DFT results

r2SCAN+rVV10 gives the (100) surface of Ta6CrRu (I4/mmm) (t_film = 11.2 Å) a work function of 4.8 eV.

DFT-r2SCAN gives a (0001)-oriented slab of Rh2Co (around 13 Å thick, {111} surface in the parent cubic setting, substitutional Ru on the outermost Rh sites) a work function of 5.3 eV.

DFT (LDA) gives the (10-10) surface of NiZn2Al6 (P-62m) (t_film = 11.9 Å) a work function of 4.3 eV.

DFT-r2SCAN gives a (10-10)-oriented slab of Hf3RhPd2Al3 (film thickness ~12 Å, plane indexed on the ordered lattice) a work function of 4.0 eV.

DFT-PBEsol predicts that a (100)-oriented slab of CaZnAl (film thickness ~9 Å, plane indexed on the ordered lattice) has a work function of 3.7 eV.

DFT-HSE06 gives the (10-11) surface of RhPt4 (R-3m) (7.1 Å film) a work function of 5.6 eV.

DFT (LDA) predicts that the (110) surface of FePdNi4 (C2/m) (t_film = 6.4 Å) has a work function of 4.7 eV.

DFT-PBEsol gives the (11-20) surface of CeAl2Ge2 (P-3m1) (t_film = 8.5 Å) a work function of 3.8 eV.

DFT-HSE06 predicts that the (110) surface of Mg4Au5Al (P4/mmm) (9.2 Å film) has a work function of 4.3 eV.

DFT-PBEsol predicts that the (11-20) surface of Ag2Cu2In (R-3m) (t_film = 10.1 Å) has a work function of 4.2 eV.

DFT (LDA) predicts that the (001) surface of NbAu2 (Cmcm) (4.8 Å film) has a work function of 5.1 eV.

BEEF-vdW gives the (110) surface of La3Pt2Cu4 (C2/m) (t_film = 7.9 Å) a work function of 3.5 eV.

DFT-PBEsol gives a (110) film of TiV2 (about 9 Å thick, with Zr for the outermost Ti) a work function of 4.2 eV.

DFT (LDA) predicts that the (100) surface of YCu2Zn (Pnma) (t_film = 3.4 Å) has a work function of 3.5 eV.

DFT-PBEsol gives the (11-20) surface of MoRu2Co (P-6m2) (t_film = 8.1 Å) a work function of 4.3 eV.

WC predicts that the (001) surface of rutile-type PdF2 (P42/mnm) (8.7 Å film) has a work function of 5.4 eV.